Calculations on HfO2:Al (6.25 cat%) in the monoclinic P21/c phase with compensating V_O on 1.56% of sites (epitaxial constraint: polar phase (001), biaxial strain 0%, orientation of lowest energy for this phase, 1 SQS, Hf30Al2O63) with DFT (LDA) (remark: not checked against measurements) yield a mean static permittivity (at fixed strain) of 17.3, a static permittivity normal to the film (at fixed strain, with its long axis along the film's normal and its twofold axis in the film's plane) of 14.7, a mean optical permittivity of 4.90, a lowest principal static permittivity (at fixed strain) of 14.4, a middle principal static permittivity (at fixed strain) of 18.4 and a highest principal static permittivity (at fixed strain) of 19.0.

Calculations on a rutile-type TiO2–GeO2 superlattice with (001) interfaces (7/1 cation-layer stacking, stress-free C2/m structure, ideal rutile axes, a ≤ b, monodomain, clamped-cell response at 0 K) with r2SCAN+rVV10 with PBEsol's Born charges and ε∞ (remark: this method missed its lab check; undoped rutile TiO2 comes out much too soft) yield a mean static permittivity of 165, a static permittivity normal to the layers of 165, a static permittivity along a of 165, a static permittivity along b of 165 and a static permittivity along c of 165.

With DFT (LDA), we obtain for CaTiO3 perovskite (2 Y_Ca + 1 Ca vacancy per 8 f.u.) (minimum-energy configuration among those sampled, fully optimized, Pm symmetry, a ≤ b ≤ c in pseudocubic notation, monodomain, clamped-cell response at 0 K) (remark: the same calculation in r2SCAN+rVV10 missed its lab check; the perovskite cell's tilts and polarity may come from its cation order; the cell is polar, so this may be a frozen ferroelectric's response; r2SCAN+rVV10 overestimates undoped CaTiO3's permittivity) a mean static permittivity of 82.9, a static permittivity along a of 103, a static permittivity along b of 82.4 and a static permittivity along c of 63.4.

With r2SCAN+rVV10 with PBEsol's Born charges and ε∞, we obtain for the rutile modification of TiO2 ((100) film strained 25% of the way to the lattice of WO2, space group Pnnm, the ideal rutile cell's axes, single domain at 0 K and fixed strain) (remark: this method missed its lab check; undoped rutile TiO2 comes out much too soft) a mean static permittivity of 253, a static permittivity normal to the film of 200, a static permittivity along a of 200, a static permittivity along b of 270 and a static permittivity along c of 289.

With DFT-PBEsol, we obtain for tetragonal (P42/nmc) HfO2 with Er on 6.25% of the cation sites and compensating vacancies on 1.56% of the O sites (stress-free, one quasi-random Hf30Er2O63 cell) (remark: the same calculation in r2SCAN+rVV10 missed its lab check; linear only in small fields; functionals disagree widely) a mean static permittivity (at fixed strain) of 60.0, a lowest principal static permittivity (at fixed strain) of 21.2, a middle principal static permittivity (at fixed strain) of 78.6 and a highest principal static permittivity (at fixed strain) of 80.2.

Calculations on Sr3Zr2O7 (Ruddlesden-Popper) ((001) film at 0% biaxial strain, space group Cmc21, the ideal Ruddlesden-Popper cell's axes a ≤ b, single domain at 0 K and fixed strain) with DFT-PBEsol (remark: not checked against measurements) yield a mean static permittivity of 28.1, a static permittivity normal to the film of 19.2, a static permittivity along a of 32.6, a static permittivity along b of 32.6 and a static permittivity along c of 19.2.

With r2SCAN+rVV10, we obtain for HfO2 (Pca2₁) doped with Sn at 12.5% of the cation sublattice (zero pressure, one Hf28Sn4O64 SQS) a mean static permittivity (at fixed strain) of 20.9, a static permittivity along the long axis a (at fixed strain) of 18.1, a static permittivity along b (at fixed strain) of 22.3 and a static permittivity along the polar axis c (at fixed strain) of 22.4.

With DFT-r2SCAN, we obtain for m-phase Hf0.5Zr0.5O2 (P21/c) with a germanium content of 6.25% of all cations (epitaxial constraint: polar phase (001), biaxial strain +2%, orientation of lowest energy for this phase, 1 SQS, Hf15Zr15Ge2O64) (remark: not checked against measurements) a mean static permittivity (at fixed strain) of 19.4, a static permittivity normal to the film (at fixed strain, with its long axis in the film's plane and its twofold axis in the film's plane) of 21.6, a mean optical permittivity of 4.66, a lowest principal static permittivity (at fixed strain) of 16.7, a middle principal static permittivity (at fixed strain) of 19.8 and a highest principal static permittivity (at fixed strain) of 21.7.